[PBE] Hf2Ti2NbN5 (space group Imm2), (010) surface, 4.4 Å film: workfunction = 2.60 eV
[LDA] WC-type molybdenum mononitride, (11-20) face, 5.7 Å thick film: workfunction = 4.66 eV; vs experiment: MoN (phase not stated): work function = 5.33 eV (capacitor top electrode material)
[PBE] LaPt2GeSi, (010) thin film, approximately 11 Å in thickness, {100}-oriented in the parent tetragonal frame, scandium in place of the outermost lanthanum: workfunction = 4.46 eV
[RPBE] ordered PtGe0.5Si0.5, (100) thin film, ca. 7 Å thick, in the ordered crystal's own setting, outermost Ge sites occupied by Sn: workfunction = 4.61 eV
[PBEsol] Sb, (0001) film, about 11 Å thick, with As for the outermost Sb: workfunction = 4.95 eV
[r²SCAN] YCI, 2D sheet: workfunction = 4.38 eV
[r²SCAN] HfMoN2 (space group P-6m2, hexagonal), (11-20) face, 7.4 Å thick film: workfunction = 3.97 eV
[PBE+D3(BJ)] Sb4AsTe4Br, Mg substituting for Sb (site 4 of 4) in a sheet, with 25% magnesium (remark: doubtful): workfunction = 5.20 eV
[r²SCAN] PtMn (space group P4/mmm), (110) surface, 10.1 Å film (remark: not the ground state): workfunction = 4.54 eV
[PBE+D3(BJ)] W3NbSe2Te6 (space group Pm, monoclinic), 2D sheet, 1-layer (remark: doubtful): workfunction = 4.37 eV
[PBE] AlCu (space group R-3m, rhombohedral), (10-10) face, 4.8 Å thick film: workfunction = 4.41 eV
[r²SCAN] TaAl (space group Cmmm, orthorhombic), (010) face, 10.5 Å thick film: workfunction = 4.08 eV
[PBEsol] orthorhombic palladium monosilicide, (100) face, 13.9 Å thick film: workfunction = 4.95 eV
[LDA] PtNiGeSi (space group P21/m, monoclinic), (010) face, 7.1 Å thick film: workfunction = 4.87 eV
[PBE] TiW4 (space group Fmmm, orthorhombic), (010) face, 4.5 Å thick film: workfunction = 4.63 eV
[PBEsol] NiIrGe (space group P4/nmm, tetragonal), (001) face, 6.1 Å thick film: workfunction = 4.96 eV
[r²SCAN+D3(BJ)] HfTiTe4, neutral Ti vacancy in a sheet, 36-atom cell: workfunction = 5.16 eV
[PBE] IrMoO5 (space group Amm2), (010) surface, 5.9 Å film: workfunction = 5.50 eV
[PBE] PdNiGeSi (space group Pmn21, orthorhombic), (010) face, 11.5 Å thick film: workfunction = 4.69 eV
[PBE] Ta2NbSi6, (001) thin film, t_film ≈ 13 Å, surface ∥ parent {0001}_hex, Hf replacing the outermost Ta: workfunction = 3.52 eV
[MS2] ordered InP0.5As0.5 (space group R-3m, rhombohedral), (11-20) face, 5.9 Å thick film: workfunction = 4.66 eV
[PBE] rock-salt scandium antimonide, (001) face, 14.7 Å thick film: workfunction = 4.29 eV
[PBEsol] WRuO4 (space group Cmmm, orthorhombic), (010) face, 6.8 Å thick film: workfunction = 5.49 eV
[PBEsol] ordered Ga0.2Al0.8Sb (space group Imm2, orthorhombic), (100) face, 6.5 Å thick film (remark: doubtful): workfunction = 4.85 eV
[r²SCAN] Hf2TiC3 (space group P-3m1), (10-10) surface, 5.6 Å film: workfunction = 3.78 eV
[PBE+D3(BJ)] HfZrSe3Te (space group Pm, monoclinic), 2D sheet, 1-layer: workfunction = 4.88 eV
[PBE] NbAs (niobium arsenide) (space group I41md, tetragonal), (110) face, 6.1 Å thick film: workfunction = 3.81 eV
[PBEsol] MgCuAl2 (space group Cmcm), (001) surface, 10.6 Å film: workfunction = 4.20 eV
[vdW-DF-cx] RuCuAl4 (space group I422), (100) surface, 6.0 Å film: workfunction = 4.39 eV
[r²SCAN] Cu, (111) film, about 8 Å thick, with Al for the outermost Cu: workfunction = 4.04 eV
[PBEsol] B20 PtAl (space group P213), (001) surface, 9.7 Å film: workfunction = 4.57 eV
[LDA] Ta3CN2 (space group Amm2, orthorhombic), (010) face, 9.2 Å thick film: workfunction = 4.49 eV